Task: estimate the r²SCAN+rVV10 result for TlAgSbBr₅ (C2/c).
Answer: mean Bader effective charge Q_B of Tl 0.71 e, mean Bader effective charge Q_B of Ag 0.50 e, mean Bader effective charge Q_B of Sb 1.43 e and mean Bader effective charge Q_B of Br -0.53 e